Calculated properties

[BLYP] orthorhombic ordered Ba0.5Sr0.5MgIn3 (C222): average DOS within approximately ±0.4 eV of the Fermi level = 0.373 states/eV per atom
[HSE06] Hf2NiGeSi, (010) film, about 8 Å thick (on the ordered crystal's own axes), with Pd for the outermost Ge: work function φ = 4.22 eV
[PBEsol] orthorhombic Ag2Pd2Sr7 (Imm2): average DOS within approximately ±0.4 eV of the Fermi level = 0.597 states/eV per atom
[LDA] rhombohedral ZnPdSr2 (R3m): average DOS within approximately ±0.4 eV of the Fermi level = 0.567 states/eV per atom
[AM05] HfNi4Al3 (R-3m): average DOS within approximately ±0.4 eV of the Fermi level = 0.527 states/eV per atom
[LDA] monoclinic ordered W0.5Mo0.5SeTe (C2/m), 2D slab, N = 2 layers: computed smallest valence-to-conduction band gap at the same k-point = 1.290 eV
[r2SCAN] CaYSeS (R3m): cell volume per atom = 23.3 A^3/atom
[LDA] orthorhombic Ru2Nb2CN (Imma): average DOS within approximately ±0.4 eV of the Fermi level = 0.686 states/eV per atom
[r2SCAN] Au3InSb2 (Cmcm): average DOS within approximately ±0.4 eV of the Fermi level = 0.357 states/eV per atom
[AM05] Sn2MnO2Cl2, S on the Cl site in a sheet, 1 out of 10 (remark: not the ground state): total magnetic moment per cell = 24 μ_B, maximum site-projected spin moment = 4.531 μ_B
[PET-MAD-S 1.6 (machine-learned potential)] cubic InCuAgSc (F-43m): cell volume per atom = 17.7 A^3/atom
[PBEsol] CdZn3S2Te2 (P3m1): hole effective mass (harmonic mean over directions) = 0.202 mₑ, Hill-averaged shear modulus GH = 23.56 GPa, Young's modulus E in the Hill approximation = 62.16 GPa, elastic stiffness c11 = 90.31 GPa, elastic stiffness c12 = 43.78 GPa
[HSE06] (110) tetragonal GaAu2Sb surface (I-42d), film thickness 6.4 Å: average DOS within approximately ±0.2 eV of the Fermi level = 0.298 states/eV per atom
[LAK] Al2AsSb (I-42d) (remark: doubtful: it includes the strain energy of another functional's geometry): formation energy = -0.38 eV atom⁻¹
[PET-MAD-S 1.6 (machine-learned potential)] Sc2Ti2Ir3 (C2/m): cell volume per atom = 17.5 A^3/atom
[HSE06+D3] triclinic AsNbO4 (P-1): computed smallest valence-to-conduction band gap at the same k-point = 4.195 eV
[MACE-MPA-0 (machine-learned potential)] trigonal V2Nb5CN6 (P3m1): formation energy = -0.86 eV atom⁻¹
[HISS] (100) tetragonal Ag2MgGeS4 surface (I-4), film thickness 8.5 Å: computed bandgap energy = 2.88 eV
[PBEsol] orthorhombic indium(II) sulfide (Pnnm), Rh on the In site, 12.5% Rh doping: cell length a = 3.832 Å, cell length b = 11.31 Å, cell length c = 3.841 Å, average bond length at the dopant site (4 nearest neighbors) = 2.428 Å, change in average atomic volume = -9.850 %
[MACE-MPA-0 (machine-learned potential)] tetragonal AlSr2O4 (I4/mmm): lowest q = 0 optical phonon frequency ν_opt (minus sign if imaginary) = 113.7 cm^-1
[MGGAC] monoclinic InSc2Y3N6 (Cm), O on the N site (next to 2 In, 3 Sc and 1 Y), 1 out of 12: computed largest energy gap near the Fermi level = 1.324 eV, computed energy of the lowest unoccupied state relative to the highest occupied state = 0.000 eV
[r2SCAN+rVV10] monoclinic lead(II) zirconate (P21/c), neutral interstitial O, supercell size: 40 atoms, reference: pure elements: formation enthalpy = 0.73 eV
[PBEsol] Ti3Zn2Ga (Cmmm): computed bandgap energy = 0.00 eV
[SevenNet-0 (machine-learned potential)] tetragonal PtRh2Sc3 (P4/mmm): incompressibility = 155 GPa
[r2SCAN+SOC] (10-10) rhombohedral barium hafnium sulfide surface (R-3c), film thickness 6.1 Å (remark: doubtful: it includes the strain energy of another functional's geometry): surface energy per unit area = 0.69 J/m2
[r2SCAN] hexagonal americium trichloride (P63/m), neutral Am monovacancy, 24 atoms/cell (remark: doubtful): average DOS within approximately ±0.4 eV of the Fermi level = 0.729 states/eV per atom, spin polarization around the Fermi energy = 96.26 %
[SOGGA] cubic Pd12W (Im-3), Zn on the Pd site, 1 out of 24: average DOS within approximately ±0.4 eV of the Fermi level = 1.006 states/eV per atom
[r2SCAN] NbW2Mo8 (C2/m), neutral W vacancy, 33-atom cell: average DOS within approximately ±0.4 eV of the Fermi level = 0.574 states/eV per atom
[PBEsol] (001) monoclinic HfCu2S2Se surface (C2/m), film thickness 13.3 Å: EA = 4.02 eV
[r2SCAN] (001) tetragonal Pd5V4 surface (I4/mmm), film thickness 7.4 Å: mean nearest-neighbor separation = 2.503 Å, film thickness (nucleus to nucleus) = 5.665 Å, closest atom–atom distance = 2.348 Å
[HSE06] hexagonal Al5Rh2 (P63/mmc), Si on the Al site (next to 8 Al and 4 Rh), 1 out of 20: average DOS within approximately ±0.4 eV of the Fermi level = 0.182 states/eV per atom
[r2SCAN+D3(BJ)] monoclinic Sn3V2Se10 (C2/m), 2D slab, 1-layer-thick film: cleavage energy Ecl = 0.33 J/m2